Simulation summary

formula & symmetry & theory & ω_max(Γ) of the simulation cell [cm^-1] & E_mix (ref. Cs2SnBr2I4 and Cs2SnCl2I4, both I4/mmm) [meV atom⁻¹] \\
\hline
Cs2SnBrClI4 & I4mm & DFT-r2SCAN & 259.6 & 0.064 \\